With r2SCAN, we obtain for YCuAl11 (space group C2/m) a 400–700 nm absorption cross section per volume of a sphere in water in the small-particle limit of 6.0 μm²/μm³ and a 700–1350 nm absorption cross section per volume of a sphere in water in the small-particle limit of 1.4 μm²/μm³.